First-principles data

crystal	symmetry	case	functional	remark	result
clean Si(001)-2×1, with one Sn atom in the nearest like top site that isn't bonded to the site	-	reaction PH3(g) → PH2* + H* (dissociative adsorption) at the two atoms of one dimer (bare Si and bare Si), 2.36 nm² cell	r2SCAN+rVV10	the adsorbed state is at another site	ΔZPE‡ (transition state minus adsorbed state) -0.09 eV; zero-point correction to E_ads before reaction 0.09 eV
H2S on the bare ZrN(100) surface	-	molecularly adsorbed at 0.73 per nm²	RPBE	the program warned about an electronic state; at best metastable, as a reacted form is lower in r2SCAN+rVV10	minimum S-Zr distance between adsorbate S and surface Zr 2.99 Å
aqueous [In(C10H8N2)(H2O)4]³⁺ ion	-	octahedral, singlet, ligand bound by 2 ring N; ligand, in any protonation state: 2,2′-bipyridine	B3LYP-D4/C-PCM with no outer waters	-	distance from the most positive H to its bonded O atom 0.974 Å; vibrational ZPE 683.8 kJ/mol; indium coordination number (CN) 6
bare Cu(111)	-	reaction [C4H9O3P]H* + HfCp(NMe2)3 → [C4H9O3P]Hf(C5H5)(NMe2)2* + HNMe2 (HfCp(NMe2)3 = (cyclopentadienyl)tris(dimethylamido)hafnium) at a full inhibitor layer of butylphosphonic acid (bound by BuPO3H2 → PC4H10O3* + ½ H2; 5.4 per nm²), less one molecule per cell,, 1.48 nm² cell	r2SCAN+rVV10	not checked against measurements; the reference layer relaxed to a lower form; the separated products may be too high	reaction energy from the separated reactants to the separated products 0.92 eV
CH3 adsorption on Si-terminated MnP-type RhSi(011), axes ordered b < a < c	-	-	r2SCAN+rVV10//rev-vdW-DF2	the same calculation in rev-vdW-DF2 missed its lab check on binding energies	harmonic free energy of adsorption at 10 Pa and 200 °C -1.37 eV; harmonic free energy of adsorption at 10 Pa and 300 °C -1.14 eV; harmonic free energy of adsorption at 10 Pa and 400 °C -0.91 eV
bare α-Al2O3 (0001) substrate	-	intact adsorbed ClF3, surface coverage 0.73 nm⁻²	r2SCAN on r2SCAN+rVV10 geometries	at best metastable, as a reacted form is lower	change in vacuum level on adsorption (after minus before) -0.35 eV
the gas-phase dissociation GaHMe2⁻ → GaMe2⁻ + H	-	-	ωB97M-V//ωB97X-D3(BJ)	not checked against measurements; the ion is at best metastable	dissociation energy at 0 K 2.34 eV
InGaZnO4 quenched into the amorphous state at 3 K ps⁻¹	-	O atom (bonded to 1 In, 1 Ga and 1 Zn; 2.49 Å from the defect) at an O vacancy (charge +2; the missing O was bonded to 1 In, 1 Ga and 2 Zn; nearest metals Zn at 2.2 Å, In at 2.5 Å, Ga at 2.7 Å, Zn at 3.0 Å and In at 3.5 Å)	HSE06 on r2SCAN geometries	such values missed their lab check; a learned potential made the glass; includes a lasting rearrangement of the glass	¹⁷O quadrupolar coupling constant C_Q 5.58 MHz
gaseous Zr(vinyl)(NMe2)3	-	-	PBE0-D3(BJ)	-	total dipole moment 1.63 D; HOMO level -6.03 eV; computed HOMO–LUMO gap 5.58 eV; zero-point vibrational correction 746.9 kJ/mol; S°_298 594 J/(mol K); wavenumber of the strongest IR-active mode in the harmonic approximation 2968 cm⁻¹
tungsten mononitride (WN)	Pm-3m	Co solute, Δμi ≤ 0 and vacancy E_f ≥ 0 as the only bounds on the rich limits, no limits from other compounds	DFT-r2SCAN	not checked against measurements; this route is in doubt	equilibrium interstitial diffusion activation energy Q in the W-rich limit, measured from its lowest-energy site 5.86 eV; equilibrium interstitial diffusion activation energy Q in the N-rich limit, measured from its lowest-energy site 5.86 eV
B-tantalum pentoxide	-	aluminum on the tantalum site	r2SCAN with HSE06 band edges	such peaks were too low in GaN	peak emission energy Eem for electron capture at charge -1 (if radiative) 1.68 eV
a-InZnO (In:Zn = 1:2)	-	Zn atom (neighbours O at 1.95, 2.03, 2.04 and 2.49 Å; H at 1.69 Å; nearest metal In at 2.89 Å; 1.69 Å from the defect) at interstitial H (charge -1; as H on metal; nearest metals Zn at 1.7 Å, Zn at 1.8 Å, In at 2.1 Å, Zn at 3.1 Å and Zn at 3.7 Å)	LAK on r2SCAN geometries	such values missed their lab check; a learned potential made the glass; usually not the lowest form at this charge	⁶⁷Zn quadrupole coupling C_Q (eQV_zz/h) 19.3 MHz; ηQ 0.36